Simulation summary

B1 Mg2 Pt6 [No. 225], neutral B vacancy (V_B), 36-atom cell, from the pure elements / DFT-PBEsol / formation energy: 1.82 eV
Mo14 Ta1 W1 [No. 123], neutral Mo vacancy (V_Mo) (site 1 of 5), 32-atom cell, from the pure elements / DFT-r2SCAN / formation energy: 3.59 eV
Ni1 P2 Si1 [No. 115], neutral P vacancy (V_P), 32-atom cell, from the pure elements / SOGGA (remark: doubtful: it includes the strain energy of another functional's geometry) / formation energy: 2.88 eV
Mn5B3 [Fmmm], neutral B vacancy (10-fold site), 32-atom cell, Mn-rich / MACE-MPA-0 (machine-learned potential) / formation energy: 1.05 eV
C6 Hf1 Ta5 [No. 164], neutral C vacancy (V_C) (site 2 of 3), 48-atom cell, from the pure elements / DFT-r2SCAN (remark: doubtful) / formation energy: 0.66 eV
La2 Pd1 Si3 [No. 69], neutral Si antisite on the Pd site (Si_Pd), 24-atom cell, from the pure elements / TM (remark: doubtful: it includes the strain energy of another functional's geometry) / formation energy: 0.85 eV
As2 Cr1 [No. 34], neutral interstitial O (O_i), 36-atom cell, As-rich / DFT-r2SCAN (remark: doubtful: it includes the strain energy of another functional's geometry) / formation energy: -0.24 eV
Y5Pd4Ga [P4/mmm], neutral Y vacancy (site 1 of 3), 40-atom cell, from the pure elements / DFT-PBEsol / formation energy: 2.51 eV
Fe1 In2 Y6 [No. 189], neutral Y vacancy (V_Y) (14-fold site), 27-atom cell, from the pure elements / DFT-PBEsol / formation energy: 2.00 eV
CdHg3Zn3Te7 [R3m], neutral Zn-on-Hg antisite (site 2 of 3), 42-atom cell, from the pure elements / DFT-r2SCAN / formation energy: -0.79 eV
CaMo2O4 [Cmcm], neutral Ca vacancy, 42-atom cell, from the pure elements / DFT-PBEsol / formation energy: 2.37 eV
Al1 V2 [No. 139], neutral interstitial B (B_i), 27-atom cell, Al-rich / SCAN (remark: doubtful: it includes the strain energy of another functional's geometry) / formation energy: 0.71 eV
Ba3 Cr2 O9 Zr1 [No. 164], neutral Ba vacancy (V_Ba) (site 1 of 2), 30-atom cell, from the pure elements / DFT-HSE06 (remark: doubtful: it includes the strain energy of another functional's geometry) / formation energy: 9.35 eV
Ca2 O3 Zn1 [No. 71], neutral O vacancy (V_O) (site 2 of 2), 30-atom cell, from the pure elements / DFT-PBEsol / formation energy: 5.31 eV
Nb2W3Mo2 [R-3m], neutral W-on-Nb antisite, 28-atom cell, from the pure elements / SevenNet-0 (machine-learned potential) / formation energy: 0.51 eV
CdZn5S4Te2 [P3m1], neutral Te-on-Zn antisite (site 4 of 5), 36-atom cell, from the pure elements / PET-MAD-S 1.6 (machine-learned potential) / formation energy: 3.42 eV
Al1 Sc1 Ti1 Zr1 [No. 129], neutral Zr antisite on the Al site (Zr_Al), 32-atom cell, from the pure elements / DFT-PBEsol / formation energy: 1.68 eV
Ag2 Cl6 Pb1 Sn1 [No. 146], neutral Cl vacancy (V_Cl) (site 1 of 2), 30-atom cell, from the pure elements / DFT-HSE06 / formation energy: 3.02 eV
Cu1 Rh4 Sb3 Sr2 [No. 115], neutral Rh vacancy (V_Rh) (site 3 of 3), 30-atom cell, from the pure elements / DFT-r2SCAN / formation energy: 0.59 eV
Br5 K2 Li3 [No. 12], neutral interstitial F (F_i), 30-atom cell, from the pure elements / DFT-r2SCAN (remark: doubtful: it includes the strain energy of another functional's geometry) / formation energy: -1.44 eV
Ge2 Si3 Sn2 [No. 8], neutral Si vacancy (V_Si) (site 6 of 6), 42-atom cell, from the pure elements / DFT-PBEsol (remark: doubtful: a label or description may not fit the structure that was computed) / formation energy: 1.26 eV
Pt1 S4 Sn1 [No. 164], neutral S vacancy (V_S) (site 1 of 4), 36-atom cell, from the pure elements / r2SCAN+D3(BJ) / formation energy: 2.01 eV
Cs2Ni3S4 [Fmmm], neutral S interstitial, 36-atom cell, from the pure elements / DFT-HSE06 / formation energy: 0.52 eV
Pb2 Se1 Te1 [No. 12], neutral Se vacancy (V_Se) (site 1 of 2), 36-atom cell, from the pure elements / PET-OMat-S (machine-learned potential) / formation energy: 2.09 eV